First-principles data

* beta-Si3N4, Zr(Si), neutral charge state: r²SCAN + T-matrix (remark: not checked against measurements; this method makes the pure crystal's conductivity far too high) ν_res for phonon scattering 3.8 THz
* H_i near the a-ZrO2/a-Al2O3 interface, 0.6 Å deep in the amorphous Al2O3 measured from interface #1, number of bonds: 1 to O for charge +1 e, 1 to Al and 1 to Zr for charge -1 e: hybrid DFT (HSE06) (remark: one site in one model) integrated spin density in charge state -1 0.00 μ_B, length of the shortest bond formed by the H atom, with Al, charge state -1 1.705 Å, net atomic charge on the H atom from IAO population analysis, charge state -1 -0.22 e
* α-cristobalite SiO2(101) with 4.9 single silanols per nm², reaction O-SiMe2(NMe2)* + H2O2 → O-SiMe2(OOH)* + HNMe2 (co-reactant's ligand exchange; following O-H* + SiMe2(NMe2)2 → O-SiMe2(NMe2)* + HNMe2; the grafted Si is bonded to one O of the surface), 1.63 nm² cell: rev-vdW-DF2//r²SCAN+rVV10 (remark: not checked against measurements) precursor-state adsorption energy before reaction (negative = bound) -0.70 eV, reaction energy from separated reactants to separated products -0.28 eV, overall reaction energy at the best site found, separated reactants to separated products -0.36 eV, energy change from separated reactants to products still adsorbed on the surface -1.29 eV, E_des (product) 1.01 eV
* tetragonal SrTiO3, Va(O)-Va(Sr) pair, charge 0, on the O site with 2 Ti at 1.96 Å and 4 Sr at 2.67 to 2.85 Å, atom: Sr with 11 O at 2.60 to 2.92 Å, 2.8 Å from the defect: PBEsol ΔSCF on r²SCAN geometries (remark: such values missed their lab check, which had only other elements) change in strontium 3d binding energy from its perfect-crystal value -0.08 eV
* N2O(ads) → NO(ads) + N(ads) on the Mo(110) surface: harmonic transition-state theory on rev-vdW-DF2 (remark: this method missed its lab check on barriers; it probably has a faster way to split; only an estimate, as no saddle converged; a reactant or product has no intact minimum) 300 °C reverse rate constant per site at unit coverages, log10(k/s⁻¹) -9.2
* wz-AlN with a cation-site Y concentration of 4.17%, zero stress, single Al46Y2N48 SQS, homogeneous polarization switching via the nonpolar h-BN-like phase: HSE06 on r²SCAN+rVV10 geometries (remark: not checked against measurements) transition-state energy for polarization switching, relative to the initial polar state 221.0 meV per formula unit
* Cl-terminated Si(001)-(2×1), reaction SiH2(g) + Cl* → SiH2Cl* (insertion in a surface bond) at a surface Ge atom next to Ge, 2.36 nm² slab cell: RPBE//r²SCAN+rVV10 (remark: not checked against measurements; a lower path may exist) energy barrier measured from the adsorbed state 0.03 eV, reverse barrier 1.64 eV
* gas-phase reaction AlH2(iPr-amd) → AlH(iPr-amd) + H, iPr-amd: N,N'-diisopropylacetamidinate: r²SCAN-D4//PBE0-D3(BJ) (remark: not checked against measurements) reaction enthalpy at 298 K 348.5 kJ/mol
* SiH2(OH)–PH2 molecule in water, before the bond indicated by the dash is attacked: B3LYP-D4/C-PCM interatomic distance r(Si-P) for the bond to the departing group 2.260 Å
* hydrogen transfer from adsorbed CH2NCH to the N-terminated ε-TaN(10-11) surface to form adsorbed CH2NC: harmonic transition-state theory on RPBE//rev-vdW-DF2 (remark: the barrier may be too low, as DFT didn't follow the whole path) log10 of the forward rate coefficient in s⁻¹ at 200 °C 2.2, log10 of the forward rate coefficient in s⁻¹ at 300 °C 4.2, log10 of the forward rate coefficient in s⁻¹ at 400 °C 5.6, 300 °C reverse rate constant per site at unit coverages, log10(k/s⁻¹) 4.7
* CaAl2Ge2 (space group P-3m1), DFT-r2SCAN optimised crystal structure: LAK + Boltzmann transport with a constant mean free path (remark: not checked against measurements; its Fermi surface is small, so slight doping could change this greatly) transverse ordinary magnetoresistance Δρ/ρ_0 (three-axis mean, B × mean free path = 100 T·nm) 8.0 %, transverse ordinary magnetoresistance Δρ/ρ_0 (three-axis mean, B × mean free path = 1000 T·nm) 330 %, orbital Δρ/ρ (B ∥ I, three-axis average, Bℓ = 100 T nm) 2.3 %, orbital Δρ/ρ (B ∥ I, three-axis average, Bℓ = 1000 T nm) 20 %
* Si2H6 on defective single-layer MoS2 (unsupported), with 1 in 16 S sites of the top S layer vacant, 0.72 intact molecules per nm²: r²SCAN+rVV10 (remark: at best metastable, as a reacted form is lower in r2SCAN+rVV10) E_def(surface) 0.00 eV, distortion energy of the adsorbate, E_dist,ads 0.00 eV, adsorbate-slab interaction energy, excluding deformation energies -0.34 eV, E_c^nl contribution to E_ads -0.24 eV